Simulation summary

tetragonal ordered BeSn<sub>0.5</sub>Si<sub>0.5</sub>As<sub>2</sub> [I-4] by r2SCAN => c<sub>v</sub> at 298 K 0.364 J/g·K
monoclinic ZnInGaTe<sub>2</sub>Se<sub>2</sub> [C2] by r2SCAN+rVV10 => c<sub>v</sub> at 298 K 0.252 J/g·K
monoclinic ordered CdSiAs<sub>1.5</sub>P<sub>0.5</sub> [C2] by r2SCAN => c<sub>v</sub> at 298 K 0.333 J/g·K
monoclinic ordered Mg<sub>0.5</sub>Cd<sub>0.5</sub>O [Cm] by r2SCAN => c<sub>v</sub> at 298 K 0.466 J/g·K
trigonal ZnNiMnF<sub>6</sub> [P-31c] by r2SCAN+U => c<sub>v</sub> at 298 K 0.659 J/g·K
trigonal SrTiTeO<sub>6</sub> [P312] by r2SCAN => c<sub>v</sub> at 298 K 0.462 J/g·K
cubic Y<sub>3</sub>Bi<sub>5</sub>O<sub>12</sub> [I-43m] by r2SCAN => c<sub>v</sub> at 298 K 0.274 J/g·K
triclinic Rb<sub>2</sub>USi<sub>4</sub>O<sub>12</sub> [P-1] by r2SCAN => c<sub>v</sub> at 298 K 0.453 J/g·K
SrBiO2Cl [Cmcm] by r2SCAN => c<sub>v</sub> at 298 K 0.299 J/g·K
tetragonal Ba<sub>3</sub>Sc<sub>2</sub>O<sub>6</sub> [I4/mmm] by r2SCAN => c<sub>v</sub> at 298 K 0.389 J/g·K
Cu2Ga2SeS3 [C2] by r2SCAN => c<sub>v</sub> at 298 K 0.411 J/g·K
tetragonal AgMg<sub>2</sub>InS<sub>4</sub> [I-42m] by r2SCAN => c<sub>v</sub> at 298 K 0.450 J/g·K
PbF2 [Fm-3m] by r2SCAN => c<sub>v</sub> at 298 K 0.289 J/g·K
orthorhombic Sr<sub>2</sub>MgSbAs [Cmc2<sub>1</sub>] by r2SCAN+rVV10 => c<sub>v</sub> at 298 K 0.302 J/g·K
AgBi5Te8 [F-43m] by r2SCAN+rVV10 => c<sub>v</sub> at 298 K 0.158 J/g·K
orthorhombic Mn<sub>2</sub>SnO<sub>4</sub> [Imma] by r2SCAN+U => c<sub>v</sub> at 298 K 0.475 J/g·K
monoclinic SrGeS<sub>2</sub> [Pm] by r2SCAN => c<sub>v</sub> at 298 K 0.416 J/g·K
KCr3S5 [C2/m] by r2SCAN => c<sub>v</sub> at 298 K 0.562 J/g·K
orthorhombic Mg<sub>2</sub>SiO<sub>4</sub> [Fddd] by r2SCAN => c<sub>v</sub> at 298 K 0.849 J/g·K
GaNb3(PO4)6 [R3] by r2SCAN => c<sub>v</sub> at 298 K 0.591 J/g·K
tetragonal KNaNdNbO<sub>5</sub> [P4/nmm] by r2SCAN => c<sub>v</sub> at 298 K 0.478 J/g·K
orthorhombic BaNiF<sub>5</sub> [P2<sub>1</sub>2<sub>1</sub>2<sub>1</sub>] by r2SCAN+U => c<sub>v</sub> at 298 K 0.507 J/g·K
monoclinic OsO<sub>3</sub>F<sub>2</sub> [P2<sub>1</sub>/c] by r2SCAN+rVV10 => c<sub>v</sub> at 298 K 0.396 J/g·K
hexagonal NH<sub>4</sub>In(C<sub>2</sub>O<sub>4</sub>)<sub>2</sub>·2H<sub>2</sub>O [P6<sub>2</sub>22] by r2SCAN+rVV10 => c<sub>v</sub> at 298 K 0.884 J/g·K